compound; system; theory; Δd_12 [%]
CsCl-type OsSi(110) with a flat, clean surface; primitive surface cell; r²SCAN; -0.5
C40 NbSi2(0001) with a flat, clean surface; (1×1) surface cell; r²SCAN; -0.3
clean Si-terminated MoSi₂(001) surface (C11b); cut leaving the top layer 1.29 Å over a (Mo) layer, smallest surface repeat unit; r²SCAN; -6.2
clean, atomically flat fcc Cu(511); (1×1) surface cell; r²SCAN; -11.1
fcc Ir(111) with a flat, clean surface; 102 Å² surface cell; r²SCAN; -2.2
fluorite PtAl2(110) with a flat, clean surface; (1×1) surface cell; r²SCAN; -4.7
atomically smooth, adsorbate-free Ir-terminated IrSi(101) with the MnP structure; cut leaving the top layer 0.21 Å over a (Si) layer, smallest surface repeat unit; r²SCAN; -76.0
Al-terminated D022 Al3Ti(101) with a flat, clean surface; cut with its top layer 0.87 Å above the next (Al) layer, termination variant 1, primitive surface cell; r²SCAN; -18.3
Ru-terminated CsCl-type RuAl(210) with a flat, clean surface; primitive surface cell; r²SCAN; -16.4
Al-terminated Cmmm Al2Ti(010) with a flat, clean surface; cut with its top layer 1.89 Å above the next (Ti) layer, primitive surface cell, with the a axis shorter than b; r²SCAN; 2.8
Ti-terminated L10 TiAl(001) with a flat, clean surface; primitive surface cell; r²SCAN; -4.8
Si-terminated C54 TiSi2(111) with a flat, clean surface; cut with its top layer 0.33 Å above the next (Ti) layer, primitive surface cell, with a the shortest axis and c the longest; r²SCAN; -25.9